Cl4 O1 Ru1 Tl1, neutral vacant chlorine site in a sheet, 28-atom cell, μi = μi(pure element); DFT (LDA) (remark: doubtful: it includes the strain energy of another functional's geometry); defect formation energy 1.95 eV
Ta1 Te8 Zr3 (R-3m, no. 166), neutral vacant tellurium site (next to 3 Zr), 24-atom cell, μi = μi(pure element); optB88-vdW (remark: doubtful: it includes the strain energy of another functional's geometry); defect formation energy 3.06 eV
Al6 As5 P1 (P-4m2, no. 115), neutral vacant arsenic site (site 1 of 3), 48-atom cell, μi = μi(pure element); revTPSS (remark: doubtful: it includes the strain energy of another functional's geometry); defect formation energy 4.10 eV
HfTiMoNi (P4mm), neutral Ti vacancy, 32-atom cell, from the pure elements; PET-OMat-S (machine-learned potential); defect formation energy 3.30 eV
Ga1 O2 P1 S2 (P1, no. 1), neutral phosphorus antisite on the gallium site, 36-atom cell, μi = μi(pure element); SCAN+rVV10 (remark: doubtful: it includes the strain energy of another functional's geometry); defect formation energy 2.80 eV
Ca2ZrPd9 (P4/mmm), neutral Zr interstitial, 24-atom cell, from the pure elements; DFT (r2SCAN) (remark: doubtful: the cell, or its vacuum, may be too small for this result); defect formation energy 1.69 eV
Cd4 Mg3 O8 Zn1 (Pmm2, no. 25), neutral vacant cadmium site (site 2 of 3), 32-atom cell, μi = μi(pure element); hybrid DFT (HSE06) (remark: doubtful: it includes the strain energy of another functional's geometry); defect formation energy 4.51 eV
Cs3 F6 Rh1 (R-3, no. 148), neutral vacant cesium site (site 1 of 2), 30-atom cell, μi = μi(pure element); SevenNet-l3i5 (machine-learned potential); defect formation energy 2.92 eV
N1 Sc1 Zr3 (Pm-3m, no. 221), neutral vacant scandium site, 35-atom cell, μi = μi(pure element); DFT (LDA) (remark: doubtful: it includes the strain energy of another functional's geometry); defect formation energy 2.71 eV
Fe1 Ga12 Mn1 (Amm2, no. 38), neutral vacant gallium site (next to 2 Fe and 9 Ga), 28-atom cell, μi = μi(pure element); OFR2 (remark: doubtful: it includes the strain energy of another functional's geometry); defect formation energy 0.21 eV
Ir1 O4 Rb4 (I4/m, no. 87), neutral vacant oxygen site, 36-atom cell, μi = μi(pure element); DFT (LDA) (remark: not the ground state; doubtful: it includes the strain energy of another functional's geometry); defect formation energy 4.13 eV
trigonal BaSi2 (P-3m1), neutral Si-on-Ba antisite, 27-atom cell, Si-rich; TM (remark: doubtful: it includes the strain energy of another functional's geometry); defect formation energy 1.86 eV
Co8Ge5Si3 (R3), neutral Si-on-Ge antisite (site 3 of 3), 32-atom cell, from the pure elements; DFT (r2SCAN); defect formation energy -0.88 eV
Ge3 Ti5 (Fmmm, no. 69), neutral vacant titanium site (11-fold site), supercell of 32 atoms, under titanium-rich conditions; DFT (r2SCAN); defect formation energy 2.58 eV
NiAgCu2Al6 (Cm), neutral Al vacancy (site 5 of 6), 30-atom cell, from the pure elements; hybrid DFT (HSE06) (remark: doubtful: it includes the strain energy of another functional's geometry); defect formation energy 0.70 eV
Pb3SnS3Se (Cm), neutral Se-on-Sn antisite (next to 3 S and 3 Se), 48-atom cell, from the pure elements; SevenNet-l3i5 (machine-learned potential); defect formation energy 1.16 eV